[r²SCAN+rVV10] α-cristobalite SiO2(101) with 4.9 Q³ silanols/nm², surface O atom (bonded to H and Si, and to Hf of the adsorbate; level with the adsorbate-free surface's top heavy atom) beside the adsorbed product of the step Hf-O-H* + Hf(NMe2)4 → Hf-O-Hf(NMe2)3* + HNMe2 (earlier: HfCl4 binds at O-H and loses Cl as HCl, then H2O replaces the grafted group's Cl with OH, releasing HCl (three times)), areal coverage of 0.61 per square nanometer (remark: the product may have lower forms): bond length O-H = 0.97 Å, bond length O-Si = 1.66 Å, bond length O-Hf (to the adsorbate) = 2.29 Å